First-principles data

Within LDA, Au3SF2 (Immm) is found to have a DOS within ~0.2 eV of EF of 0.248 states/eV per atom.
Within r²SCAN, Zr5Te (Cmmm) (8 GPa) is found to have a DOS within ~0.2 eV of EF of 1.090 states/eV per atom.
Ta2Se (P4/nmm) (+2.4% [100] uniaxial strain, lateral dimensions fixed) was studied in optB88-vdW, where its DOS within ~0.2 eV of EF equals 0.624 states/eV per atom, its energy relative to the unstrained structure equals 7.296 meV per atom and its uniaxial stress (+ tensile, − compressive) equals 5.091 GPa.
CaCu2AgZn2 (P-3m1) was studied in r²SCAN, where its DOS within ~0.2 eV of EF equals 0.375 states/eV per atom.
SrIrGe2 (R-3m) was studied in LDA, where its DOS within ~0.2 eV of EF equals 0.560 states/eV per atom, its Fermi-surface average of vF equals 4.235 10⁵ m/s, its polycrystalline shear modulus in the Voigt-Reuss-Hill approximation equals 33.29 GPa, its Young's modulus E in the Hill approximation equals 89.10 GPa, its elastic tensor component C11 equals 183.9 GPa and its elastic tensor component C12 equals 99.45 GPa.
Within HISS, MoP2 (C2/m) is found to have a DOS within ~0.2 eV of EF of 0.112 states/eV per atom, a polycrystalline shear modulus in the Voigt-Reuss-Hill approximation of 146.4 GPa, a Young's modulus E in the Hill approximation of 357.8 GPa, a Poisson's ratio (Hill) of 0.221, a longitudinal acoustic velocity (polycrystalline average) of 8.132 km/s and a polycrystalline transverse sound velocity of 4.864 km/s.
Au2ZnSb (R3m) was studied in GGA-PBEsol, where its DOS within ~0.2 eV of EF equals 0.360 states/eV per atom, its Fermi-surface average of vF equals 8.836 10⁵ m/s, its polycrystalline shear modulus in the Voigt-Reuss-Hill approximation equals 13.79 GPa, its Young's modulus E in the Hill approximation equals 39.47 GPa, its elastic tensor component C11 equals 97.75 GPa and its elastic tensor component C12 equals 89.46 GPa.
Within HSE06, TiIrGeSi (P4mm) is found to have a DOS within ~0.2 eV of EF of 0.408 states/eV per atom and a Fermi-surface average of vF of 4.943 10⁵ m/s.
Within HSE06, InGa2 (R-3m) is found to have a DOS within ~0.2 eV of EF of 0.305 states/eV per atom and a Fermi-surface average of vF of 12.85 10⁵ m/s.
Within GGA-PBEsol, ZrAl2 (P6/mmm) is found to have a DOS within ~0.2 eV of EF of 0.399 states/eV per atom and a Fermi-surface average of vF of 6.203 10⁵ m/s.
Within sX-LDA, In4BiSb3 (I4mm) is found to have a DOS within ~0.2 eV of EF of 0.267 states/eV per atom.
Within HSE06, ZrRhNiCu (Pmmm) is found to have a DOS within ~0.2 eV of EF of 0.210 states/eV per atom, a Fermi-surface average of vF of 3.920 10⁵ m/s, a polycrystalline shear modulus in the Voigt-Reuss-Hill approximation of 84.22 GPa, a Young's modulus E in the Hill approximation of 218.8 GPa, a Poisson's ratio (Hill) of 0.299 and a longitudinal acoustic velocity (polycrystalline average) of 5.593 km/s.
Hf2TiTe6 (P-3m1) (+2% equibiaxial strain in (0001), other strain components zero) was studied in r²SCAN+D3(BJ)-ATM, where its DOS within ~0.2 eV of EF equals 0.257 states/eV per atom and its direction-averaged in-plane stress σip (positive for tension) equals 1.811 GPa.
epsilon-Cu3Sn (Pmmn) was studied in LDA, where its DOS within ~0.2 eV of EF equals 0.266 states/eV per atom.
Within r²SCAN, PtAl3 (Cmcm) is found to have a DOS within ~0.2 eV of EF of 0.256 states/eV per atom.
ordered Rb0.5Na0.5InSi (P4mm) (at the lattice parameters of KNaIn2Si2) was studied in r²SCAN+SOC, where its DOS within ~0.2 eV of EF equals 0.172 states/eV per atom.
Within GGA-PBEsol, PbSi3CGe3 (Pmm2) (+2.4% biaxial strain parallel to (100)) is found to have a DOS within ~0.2 eV of EF of 0.040 states/eV per atom, an energy relative to the unstrained structure of 12.65 meV per atom and a direction-averaged in-plane stress σip (positive for tension) of 4.010 GPa.
ScBiS2 (C2/c) (-2.4% [010] uniaxial strain, lateral dimensions fixed) was studied in rMS-RPBEl, where its DOS within ~0.2 eV of EF equals 0.120 states/eV per atom.
Within LDA, LaNi4Zn (Cmmm) is found to have a DOS within ~0.2 eV of EF of 0.617 states/eV per atom.
MgSn8 (I4/mmm) was studied in r²SCAN, where its DOS within ~0.2 eV of EF equals 0.480 states/eV per atom.
Within SG4, InSbO2 (R-3m) is found to have a DOS within ~0.2 eV of EF of 0.159 states/eV per atom and a Fermi-surface average of vF of 12.08 10⁵ m/s.
PdAuNiSn2 (P3m1) (-0.5% biaxial strain parallel to (10-10)) was studied in MS-PBEl, where its DOS within ~0.2 eV of EF equals 0.400 states/eV per atom.
Sc2CoIn (P4/mmm) was studied in GGA-PBEsol, where its DOS within ~0.2 eV of EF equals 0.505 states/eV per atom, its Fermi-surface average of vF equals 4.285 10⁵ m/s, its spin polarization around the Fermi energy equals 5.84 % and its maximum local spin moment equals 0.803 Bohr magnetons.
BiInSb2Se6 (Imm2) was studied in r²SCAN (remark: doubtful), where its DOS within ~0.2 eV of EF equals 0.407 states/eV per atom.
Ni5SiAs (P4/mmm) (-1% uniaxial strain along [001]) was studied in r²SCAN, where its DOS within ~0.2 eV of EF equals 0.568 states/eV per atom, its energy relative to the unstrained structure equals 0.373 meV per atom and its uniaxial stress (+ tensile, − compressive) equals -0.861 GPa.
VSi2 (Fddd) (-1% biaxial strain parallel to (100)) was studied in r²SCAN, where its DOS within ~0.2 eV of EF equals 0.434 states/eV per atom, its energy relative to the unstrained structure equals 3.606 meV per atom and its direction-averaged in-plane stress σip (positive for tension) equals -4.730 GPa.
Ti3Ag2NiGaAl2 (Amm2) was studied in HSE12s, where its DOS within ~0.2 eV of EF equals 0.382 states/eV per atom.
Within GGA-PBEsol, AgNiP (I4/mmm) is found to have a DOS within ~0.2 eV of EF of 0.628 states/eV per atom, a polarization-averaged intraband plasma energy of 3.898 eV, a basal-plane Drude plasma energy ħω_p of 4.481 eV, a Drude ħω_p (c-axis component) of 2.329 eV, an orientationally averaged ρλ figure of merit of 12.39 10⁻¹⁶ Ω m² and a bulk resistivity × MFP, basal plane of 9.803 10⁻¹⁶ Ω m².
PdCuZnAl (P4mm) was studied in GGA-PBEsol, where its DOS within ~0.2 eV of EF equals 0.283 states/eV per atom, its Fermi-surface average of vF equals 9.775 10⁵ m/s, its polycrystalline shear modulus in the Voigt-Reuss-Hill approximation equals 45.23 GPa, its Young's modulus E in the Hill approximation equals 123.2 GPa, its elastic tensor component C11 equals 166.3 GPa and its elastic tensor component C12 equals 140.2 GPa.
HfNbCr4 (F-43m) (+1.5% biaxial strain parallel to (110)) was studied in HSE06, where its DOS within ~0.2 eV of EF equals 0.402 states/eV per atom, its energy relative to the unstrained structure equals 6.541 meV per atom and its direction-averaged in-plane stress σip (positive for tension) equals 4.787 GPa.
Mo2Ru3Ni (P3m1) was studied in OFR2, where its DOS within ~0.2 eV of EF equals 1.064 states/eV per atom.
Ni3Sn (I4/mmm) (-1% biaxial strain in the (110) plane) was studied in GGA-PBEsol, where its DOS within ~0.2 eV of EF equals 0.629 states/eV per atom, its Fermi-surface average of vF equals 4.041 10⁵ m/s, its energy relative to the unstrained structure equals 2.151 meV per atom and its direction-averaged in-plane stress σip (positive for tension) equals -2.830 GPa.